Simulation summary

| Crystal | System | Method | Remark | Result |
|---|---|---|---|---|
| saturated AlN(10-10) with one Al–NH₂ bond per topmost Al and one N–H bond per topmost N | band of the scissor of CH2 bonded to C and N (mixed with the antisymmetric deformation of CH3 bonded to C; antisymmetric deformation of CH3 bonded to N; 3 modes per cell) at the reacting site after the step N-H* + Hf(NEtMe)4 → N-Hf(NEtMe)3* + HNEtMe, 0.9 nm² per periodic cell | r²SCAN+rVV10 | noisy force constants; the product may have lower forms | harmonic wavenumber (intensity-weighted mean) 1475 cm-1; harmonic wavenumber with D in place of H 1059 cm-1 |
| isolated neutral Mn–Mn atom pair | lowest electronic state found, relative to the separated-atom limit | scalar-relativistic CCSD(T) | not checked against measurements | interaction energy (1.2 Å apart) 17.68 eV; interaction energy (1.3 Å apart) 10.22 eV; interaction energy (1.4 Å apart) 6.456 eV; interaction energy (1.5 Å apart) 4.720 eV; interaction energy (1.6 Å apart) 4.607 eV; interaction energy (2.2 Å apart) 1.543 eV |